DFT results

Within PBEsol+SOC, a (010) film of PbS2 (about 10 Å thick, with Mn for the outermost Pb) is found to have a density of states within about 0.2 eV of the Fermi energy of 0.216 states/eV per atom, a largest on-site spin moment of 4.268 μB and a highest atom-resolved orbital moment m$_L$ in absolute value of 0.004 μB.
Within DFT (LDA), a (10-10)-oriented YAuSi surface (P-62m, no. 189) (film 12.0 angstroms in thickness) is found to have a density of states within about 0.2 eV of the Fermi energy of 0.339 states/eV per atom.
Within DFT-PBEsol, a (110)-oriented Hf$_5$Mn$_4$Ga surface (P4/mmm, no. 123) (film 8.9 angstroms in thickness) is found to have a density of states within about 0.2 eV of the Fermi energy of 1.089 states/eV per atom, a DOS spin polarization near E$_F$ of -47.75 % and a largest on-site spin moment of 2.496 μB.
a (10-10)-oriented Ta$_3$Nb$_3$Pt$_2$ surface (R32, no. 155) (film 4.2 angstroms in thickness) was studied in DFT-PBEsol, where its density of states within about 0.2 eV of the Fermi energy equals 1.122 states/eV per atom.
Within mBEEF, La$_4$AgZn$_2$Al (R-3m, no. 166) is found to have a density of states within about 0.2 eV of the Fermi energy of 0.934 states/eV per atom.
Within DFT-PBEsol, a (11-20)-oriented MgLaPt$_4$Al$_2$ surface (R-3m, no. 166) (film 4.3 angstroms in thickness) (remark: doubtful) is found to have a density of states within about 0.2 eV of the Fermi energy of 0.497 states/eV per atom.
Within DFT-r2SCAN, a (010)-oriented MgNiIn surface (Pnma, no. 62) (film 10.7 angstroms in thickness) is found to have a density of states within about 0.2 eV of the Fermi energy of 0.476 states/eV per atom.
Y$_2$CoSi$_2$ (C2/m, no. 12) was studied in DFT-r2SCAN, where its density of states within about 0.2 eV of the Fermi energy equals 0.544 states/eV per atom, its DOS spin polarization near E$_F$ equals 31.53 % and its largest on-site spin moment equals 0.950 μB.